{"formula": "bare rutile GeO2(110)", "case": "ordered monolayer of the alcohol C12H26O (R-OH → RO* + H*, R = dodecyl, H* on a surface anion)", "xc": "optB88-vdW on rev-vdW-DF2 geometries", "remark": "this kind of calculation missed its lab check; sensitive to the slab's thickness; at one density or more, protons moved, so the layer isn't quite the equation's product", "surface density that minimises the energy per adsorbed molecule (2.8, 3.74 and 4.2 compared) [molecules/nm²]": 2.80}
{"formula": "aqueous oxidation of the Si-H bond of SiH(CH3)2-H (a cluster model of hydrogen-rich SiC or SiCO) by H2O2", "case": "one-step oxidation pathway at c_etchant = 1 M, model with 3 additional explicit H₂O", "xc": "ωB97M-V/C-PCM//B3LYP-D4", "remark": "this method missed its lab check", "overall free-energy barrier ΔG‡ (25 °C, largest climb from the reactants or any earlier minimum) [kJ/mol]": 151.3, "lg(k/s⁻¹) per bond from Eyring theory at 25 °C and c(etchant) = 1 mol/L": -13.7}
{"formula": "V2N", "sg": "P-31m", "case": "O trapped at a vacancy of V, O next to 5 V and 2 N, including the vacancy's formation, O taken from H2O with release of H2, removed V referred to the pure element", "xc": "r2SCAN+rVV10 on rescaled r2SCAN geometries", "remark": "not checked against measurements", "energy of solution ΔE_sol (ZPE not included) [eV]": 1.78, "energy of solution corrected for zero-point vibrations using r2SCAN frequencies [eV]": 1.57}
{"formula": "one Hf atom on free-standing monolayer 1T-TiS2 with one S vacancy in the upper face", "xc": "RPBE on r2SCAN+rVV10 geometries", "remark": "not checked against measurements; the atom pulls one of the sheet's from its place", "Eb for penetration through the sheet, from the most stable site [eV]": 1.23}
{"formula": "tetragonal strontium titanium oxide", "case": "W on the Ti site (W_Ti), charge +1, spin 1/2, about C1 symmetry, nucleus: Ti with 6 O at 1.88 to 2.03 Å, 3.95 Å from the atom with the most spin", "xc": "HSE06", "remark": "not checked against measurements; some of the distortion may be the host's own", "⁴⁷Ti quadrupolar coupling constant [MHz]": -4.20, "EFG asymmetry parameter η": 0.47}
{"formula": "gas-phase reaction In(CH₃)₂(NH₂) + NH₃ → In(CH₃)(NH₂)₂ + CH₄", "xc": "CCSD(T)//ωB97X-D3(BJ)", "remark": "the same calculation in ωB97M-V missed its lab check on activation energies; its basis overbinds saddles with such heavy atoms, so the barrier is probably too low", "enthalpic barrier at 298 K from infinitely separated reactants along the singlet reaction path [kJ/mol]": 87.7}
{"formula": "[Hf(C₆H₄O₂)(H₂O)₆]²⁺ = [Hf(C₆H₄O₂)(OH)(H₂O)₄]⁺ + H₂O + H⁺ (aqueous)", "case": "ligand, in any protonation state: catecholate", "xc": "LC-ωPBE-D3(BJ)/SMD//B3LYP-D4 with no outer waters and a literature proton hydration energy", "remark": "the same calculation in ωB97M-V/SMD missed its lab check; the method's mean absolute error on like measurements is 4.1 log units", "pK_a at 25 °C": -2.6}
{"formula": "single Cl atom adsorbed on a free-standing 2H-WS₂ monolayer at +2% biaxial strain", "xc": "HSE06", "remark": "not checked against measurements", "binding energy of the free neutral atom to the sheet (positive if bound) [eV]": 0.52}
{"formula": "reaction Ni(tmeda)Cl2* → Ni(tmeda)Cl* + Cl* on Ni/Si-terminated NiSi(111) precovered with 3.9 I per nm²", "case": "1.54 nm² cell, tmeda: tetramethylethylenediamine", "xc": "harmonic transition-state theory on r2SCAN+rVV10//rev-vdW-DF2", "remark": "the same calculation in rev-vdW-DF2 missed its lab check on clean surfaces' barriers; may be too fast, as any rise to the separated fragments isn't counted; may be bound too weakly, as this method favours another spin", "log10 of the forward rate constant in s⁻¹ at 200 °C": 9.5, "log10 of the forward rate constant in s⁻¹ at 300 °C": 10.0, "log10 of the forward rate constant in s⁻¹ at 400 °C": 10.4}
{"formula": "EtSH adsorbed on bare α-Al2O3(1-102)", "case": "molecularly adsorbed at 0.82 per nm²", "xc": "rev-vdW-DF2//r2SCAN+rVV10", "remark": "not checked against measurements; at best metastable, as a reacted form is lower in r2SCAN+rVV10", "Ead (negative values indicate attraction to the surface) [eV]": -1.17}
{"formula": "amorphous In-Ga-Zn oxide (In:Ga:Zn = 1:1:4)", "case": "O atom (bonded to 1 In, 1 Ga and 2 Zn; 2.93 Å from the defect) at an O vacancy (charge +2; the missing O was bonded to 1 In, 1 Ga and 2 Zn; nearest metals Zn at 2.6 Å, In at 2.6 Å, Ga at 2.7 Å, Zn at 2.8 Å and Ga at 3.2 Å)", "xc": "r²SCAN", "remark": "such values missed their lab check; a learned potential made the glass; the sign means little, as η is near 1", "¹⁷O quadrupolar coupling constant C_Q [MHz]": 4.08, "EFG asymmetry parameter η": 0.95}
{"formula": "reaction IrCp(CO)2* → Ir(cyclo[CCHCHCHCH])(CO)2* + H* on Ir(111) precovered with 3.7 NH per nm²", "case": "lateral cell area: 1.61 nm²", "xc": "optB88-vdW//rev-vdW-DF2", "remark": "the same calculation in rev-vdW-DF2 missed its lab check on clean surfaces' barriers; an adsorbate's ring lies on the surface, and has nearly left its metal; the layer has a lower arrangement that the search missed; the layer rearranges into a higher form than its reference, and a lower one may exist; the search may have missed a lower arrangement of the layer", "Ea from the adsorbed reactant [eV]": 0.99}